Computed values

| Compound | Case | Method | Remark | Vertical emission energy if radiative (electron capture at charge +1) [eV] | Vertical photoionization energy (electron release from charge 0) [eV] |
|---|---|---|---|---|---|
| monoclinic hafnium oxide | niobium-for-hafnium substitution (NbHf), net magnetization 0 μB (q = +1), 1 μB (q = 0) | HISS | such values missed their lab check | 1.43 | 3.45 |